Computed values

[DFT-r2SCAN] hydrogen-occupied oxygen vacancy (one H) in a-In-Ga-Zn-O, metal atomic ratio In:Ga:Zn = 1:1:4, avg. over sites (remark: a learned potential made the glass; not checked against measurements; in r2SCAN it would probably ionise first at some sites): lowest activation energy for one-step transfer of H from metal to oxygen forming OH, charge +1 = 1.28 eV, lowest saddle-point energy relative to the initial site for one H hop between metals, q = +1 = 1.78 eV
[DFT-r2SCAN] H interstitial in amorphous In-Zn-O (In:Zn = 1:2), avg. over sites (remark: a learned potential made the glass; not checked against measurements): lowest single-hop barrier for proton transfer to another O, charge +1 = 0.80 eV
[DFT-HSE06] H interstitial in amorphous In-Ga-Zn-O (In:Ga:Zn = 3:2:1), averaged over 9 sites surrounded by 2 In (remark: a learned potential made the glass; not checked against measurements; in r2SCAN it would probably ionise first at some sites): lowest saddle-point energy relative to the initial site for one H hop between metals, q = -1 = 0.60 eV
[DFT-r2SCAN] hydrogen-occupied oxygen vacancy (one H) in a-In-Ga-Zn-O, metal atomic ratio In:Ga:Zn = 1:3:2, avg. over sites (remark: a learned potential made the glass; not checked against measurements): lowest activation energy for one-step transfer of H from metal to oxygen forming OH, charge +1 = 1.22 eV, lowest saddle-point energy relative to the initial site for one H hop between metals, q = +1 = 1.68 eV
[HISS] H interstitial in amorphous In-Ga-Zn-O (In:Ga:Zn = 4:2:3), avg. over sites (remark: a learned potential made the glass; not checked against measurements): lowest single-hop barrier for proton transfer to another O, charge +1 = 0.73 eV
[DFT-HSE06] H_i in a-InGaZnO4, site-averaged (n = 4), hydroxyl O bound to 1 In and 1 Zn (remark: a learned potential made the glass; not checked against measurements): lowest single-hop barrier for proton transfer to another O, charge +1 = 0.87 eV
[DD-PBE0] single H2 molecule in an interstitial position in amorphous 1:2 In-Ga oxide, averaged over sites bordering voids (remark: a learned potential made the glass; not checked against measurements): lowest single-hop barrier for H2 dissociation into a metal-bound H and a hydroxyl in charge state 0 = 0.73 eV, lowest single-jump migration energy Em of H2 (charge 0) = 1.02 eV
[DFT-HSE06] H interstitial in amorphous In-Ga-Zn-O (In:Ga:Zn = 2:2:1), site-averaged (n = 3), hydroxyl O bound to 2 In and 1 Ga (remark: a learned potential made the glass; not checked against measurements): lowest single-hop barrier for proton transfer to another O, charge +1 = 0.42 eV
[DFT-r2SCAN] H interstitial in amorphous In-Ga-O (In:Ga = 1:1), avg. over sites (remark: a learned potential made the glass; not checked against measurements; in r2SCAN it would probably ionise first at some sites): lowest saddle-point energy relative to the initial site for one H hop between metals, q = -1 = 0.81 eV
[DFT-r2SCAN] H interstitial in amorphous In-Ga-Zn-O (In:Ga:Zn = 1:4:1), avg. over sites (remark: a learned potential made the glass; not checked against measurements; in r2SCAN it would probably ionise first at some sites): lowest saddle-point energy relative to the initial site for one H hop between metals, q = -1 = 0.89 eV
[DFT-r2SCAN] H interstitial in amorphous In-Ga-Zn-O (In:Ga:Zn = 1:3:6), avg. over sites (remark: a learned potential made the glass; not checked against measurements; in r2SCAN it would probably ionise first at some sites): lowest saddle-point energy relative to the initial site for one H hop between metals, q = -1 = 0.74 eV
[DFT-HSE06] H interstitial in amorphous In-Ga-Zn-O (In:Ga:Zn = 2:1:3), site-averaged (n = 5), hydroxyl O bound to 1 In and 2 Zn (remark: a learned potential made the glass; not checked against measurements): lowest single-hop barrier for proton transfer to another O, charge +1 = 0.66 eV
[DFT-HSE06] hydrogen-occupied oxygen vacancy (one H) in a-In-Ga-Zn-O, metal atomic ratio In:Ga:Zn = 1:1:2, avg. over sites (remark: a learned potential made the glass; not checked against measurements): lowest activation energy for one-step transfer of H from metal to oxygen forming OH, charge +1 = 1.23 eV, lowest saddle-point energy relative to the initial site for one H hop between metals, q = +1 = 1.79 eV
[DD-PBE0] H interstitial in amorphous In-Zn-O (In:Zn = 1:1), avg. over sites (remark: a learned potential made the glass; not checked against measurements): lowest single-hop barrier for proton transfer to another O, charge +1 = 0.71 eV
[DFT-HSE06] an O vacancy in amorphous Ga-Zn oxide (Ga:Zn = 1:2), mean over 3 sites with 2 Ga + 2 Zn around the O site (remark: a learned potential made the glass; not checked against measurements): Em,min for one vacancy hop, q = +2 = 0.74 eV
[DFT-HSE06] an O vacancy in amorphous In-Zn oxide (In:Zn = 5:1), mean over 7 sites with 3 In around the O site (remark: a learned potential made the glass; not checked against measurements): Em,min for one vacancy hop, q = +2 = 0.50 eV
[DFT-HSE06] hydrogen-occupied oxygen vacancy (one H) in a-In-Ga-Zn-O, metal atomic ratio In:Ga:Zn = 2:1:2, avg. over sites (remark: a learned potential made the glass; not checked against measurements): lowest saddle-point energy relative to the initial site for one H hop between metals, q = +1 = 1.75 eV
[DFT-HSE06] V_OH defect (one H inside an O vacancy) in amorphous In2O3, averaged over 4 sites surrounded by 3 In (remark: a learned potential made the glass; not checked against measurements; in r2SCAN it would probably ionise first at most sites): lowest saddle-point energy relative to the initial site for one H hop between metals, q = +1 = 1.40 eV
[DFT-HSE06] single H2 molecule in an interstitial position in amorphous 1:1 Ga-Zn oxide, averaged over sites bordering voids (remark: a learned potential made the glass; not checked against measurements): lowest single-hop barrier for H2 dissociation into a metal-bound H and a hydroxyl in charge state 0 = 0.65 eV, lowest single-jump migration energy Em of H2 (charge 0) = 0.75 eV
[HISS] H interstitial in amorphous In-Ga-O (In:Ga = 2:1), avg. over sites (remark: a learned potential made the glass; not checked against measurements; in r2SCAN it would probably ionise first at some sites): lowest saddle-point energy relative to the initial site for one H hop between metals, q = -1 = 0.85 eV
[DFT-r2SCAN] intact H2 molecule in the interstitial space of amorphous In–Ga–Zn oxide (In/Ga/Zn = 4/1/1), averaged over sites bordering voids (remark: a learned potential made the glass; not checked against measurements): lowest single-hop barrier for H2 dissociation into a metal-bound H and a hydroxyl in charge state 0 = 0.51 eV, lowest single-jump migration energy Em of H2 (charge 0) = 0.99 eV
[DFT-r2SCAN] H interstitial in amorphous In-Ga-O (In:Ga = 1:5), avg. over sites (remark: a learned potential made the glass; not checked against measurements; in r2SCAN it would probably ionise first at some sites): lowest saddle-point energy relative to the initial site for one H hop between metals, q = -1 = 0.81 eV
[DFT-HSE06] oxygen vacancy in amorphous indium–gallium–zinc oxide (In:Ga:Zn atomic ratio 1:2:1), site-averaged (3 sites), O site coordinated by 2 In + 1 Ga (remark: a learned potential made the glass; not checked against measurements): Em,min for one vacancy hop, q = +2 = 0.44 eV
[DFT-HSE06] an O vacancy in amorphous In-Zn oxide (In:Zn = 1:5), mean over 4 sites with 1 In + 3 Zn around the O site (remark: a learned potential made the glass; not checked against measurements): Em,min for one vacancy hop, q = +2 = 0.79 eV